{"compound": "H interstitial near the amorphous HfO2/monolayer WS2 interface", "system": "0.4 Å into the monolayer WS2 from interface 1, bonded to 1 O at charge +1, bonded to 1 Hf at charge -1", "method": "HISS", "remark": "one site in one model; a metastable level in HSE06; its depth differs with its charge; the same calculation in HSE06 missed its lab check", "0/-1 transition energy above the valence-band top of single-layer WS2 [eV]": 0.62}
{"compound": "surface reaction CH3CH_ads → CH3_ads + CH_ads on NiAl(100), Al termination", "method": "optB88-vdW//rev-vdW-DF2", "remark": "not checked against measurements", "reaction energy with each species adsorbed separately [eV]": -0.45}
{"compound": "amorphous InGaZnO4 with a surface OH density of 6.9 nm⁻²", "system": "C atom (in a molecule with no bond to the surface; bonded to H, 2 C and Ru; one of 10 alike) of intact adsorbed RuCp2, coverage 0.86 per nm²", "method": "PBEsol ΔSCF on r2SCAN+rVV10 geometries", "remark": "not checked against measurements; one small patch, and a learned potential made the glass; the surface is metastable, as it has a lower form", "core-level C 1s binding-energy shift (relative to C bonded to H, 2 C and Ru in gaseous RuCp2) [eV]": -0.55}
{"compound": "diamond cubic Si", "system": "complex formed by a substitutional Pt atom and a substitutional Sb atom (PtSi–SbSi), net spin 1 μB at charge 0 and 0 μB at charge -1", "method": "HSE06 + one-dimensional multiphonon theory", "remark": "the spin is unsure; such values missed their lab check badly, and real capture can be far faster", "direct non-radiative multiphonon capture cross-section for electrons at room temperature, defect initially in charge state 0 [cm²]": 3.6e-15, "direct non-radiative multiphonon capture cross-section for electrons at 150 K, defect initially in charge state 0 [cm²]": 2.8e-15, "direct non-radiative multiphonon capture cross-section for electrons at 450 K, defect initially in charge state 0 [cm²]": 4.2e-15, "Cn (300 K, direct multiphonon capture, defect charge q = 0 before capture) [cm³/s]": 7.5e-08, "local Arrhenius activation energy of the electron-capture cross-section σn at about 300 K, trap charge 0 before capture [eV]": 0.01}
{"compound": "amorphous In-Ga-Zn-O (In:Ga:Zn = 4:1:1)", "system": "O atom (bonded to 4 In; 3.23 Å from the defect) at interstitial H (charge -1; as a hydroxyl; nearest metals In at 2.5 Å, In at 2.7 Å, In at 2.8 Å, In at 3.2 Å and In at 3.3 Å)", "method": "LAK on r2SCAN geometries", "remark": "such values missed their lab check; a learned potential made the glass; metals trap two of the electrons, and in HSE06 such forms are almost never as stable as charge +1; includes a lasting rearrangement of the glass", "oxygen-17 quadrupolar coupling C_Q [MHz]": -2.97}
{"compound": "β-Si3N4(0001) with 6.0 NH2 and 6.0 NH per nm²", "system": "band of the wag of NH2 bonded to Hf and Si (mixed with the twist of NH2 bonded to Hf and Si; the higher in wavenumber of 2 such; one mode per cell) at the reacting site before the step N-HfCl2(NH2)* + NH3 → N-HfCl(NH2)2* + HCl (earlier: HfCl4 binds at N-H and loses Cl as HCl, then NH3 replaces the grafted group's Cl with NH2, releasing HCl), 1.5 nm² cell", "method": "rev-vdW-DF2", "remark": "not checked against measurements", "out-of-plane IR intensity per cell [km/mol]": 16}
{"compound": "vacant Al site near the interface of SiO2 on both polar faces of Al0.25Ga0.75N", "system": "0.6 Å into the Al0.25Ga0.75N from interface 1, the metal face, (0001), of Al0.25Ga0.75N against SiO2, at a site bonded to 3 N + 1 O", "method": "TASK", "remark": "one site in one model; includes a wider rearrangement of the stack; the defect moves or rebonds away from this site; not converged with the cell's size; the same calculation in HSE06 missed its lab check", "effective electron correlation energy, U_eff, of the defect in charge state +2 [eV]": 0.47}
{"compound": "interstitial O near the interface of HfSiO4 on Si(001)", "system": "7.1 Å into the amorphous HfSiO4 from interface 2, the lower (001) face of Si against HfSiO4, bonded to 1 Hf + 1 O at charge 0, bonded to 1 Hf + 1 Si at charge -2", "method": "HSE06", "remark": "one site in one model", "net spin polarization N↑ − N↓ in charge state 0 [μ_B]": 0.00, "shortest interatomic distance from the O atom to a bonded neighbor, O, charge state 0 [Å]": 1.459, "IAO partial charge on O (charge state 0) [e]": -0.42}
{"compound": "tetragonal (P42/nmc) Hf0.5Zr0.5O2 with N on 3.12% of the anion sites and compensating vacancies on 1.56% of the O sites", "system": "clamped to the polar phase's (111) plane at -2% biaxial strain, in its own lowest orientation, one quasi-random Hf16Zr16O61N2 cell", "method": "LDA", "remark": "not checked against measurements", "shortest edge length of the pseudo-cubic unit cell [Å]": 5.019, "intermediate pseudo-cubic cell parameter [Å]": 5.029, "pseudocubic long-axis length [Å]": 5.076}
{"compound": "a layer of atomic H on the W(110) surface", "system": "10.5 H atoms/nm²", "method": "RPBE on rescaled rev-vdW-DF2 geometries", "remark": "the same calculation in rev-vdW-DF2 missed its lab check on pure metals", "average adsorption energy per H atom with respect to ½ H2(g), negative for exothermic adsorption [eV]": -0.59}
{"compound": "α-cristobalite SiO2(101) with 4.9 single silanols per nm²", "system": "adsorbed product of the step O-SbCl2* + H2O → O-SbCl(OH)* + HCl (earlier: SbCl3 binds at O-H and loses Cl as HCl), coverage 0.61 per nm²", "method": "r2SCAN on r2SCAN+rVV10 geometries", "remark": "the product may have lower forms", "change in vacuum level on adsorption (after minus before) [eV]": -0.11}
{"compound": "Ga on Hf's site near the interface of amorphous HfO2 on amorphous InGaZn4O7", "system": "2.1 Å into the amorphous HfO2 from interface 2, at a site bonded to 8 O", "method": "HSE06", "remark": "one site in one model; involves a charge at which the stack's own anions bond to each other; this method missed its lab check; includes rebonding", "configuration-coordinate difference ΔQ between the +1 and -1 charge states [amu^½ Å]": 16.7}